Calculated properties

Within r2SCAN on HSE06 geometries, a defect pair of a W-on-In substitution and a Ga vacancy in monoclinic IGZO [P2/m, #10] (Ga and Zn ordered in rows, charge -1, spin 1/2, on the In site with 6 O at a mean 2.19 Å, about C1 symmetry, nucleus: O with 1 W at 2.00 Å, 1 Ga at 2.09 Å and 2 In at 2.27 to 2.31 Å, 2.0 Å from the atom with the most spin) (remark: sensitive to the k-mesh) is found to have a local spin population from Voronoi analysis of 0.046 electrons.